First-principles data

Compound & Symmetry & Functional & Lowest optical phonon at the zone centre (negative if imaginary) [cm⁻¹] \\
\hline
NbW3 & Pm-3m, cubic & GGA-PBEsol & 102.6 \\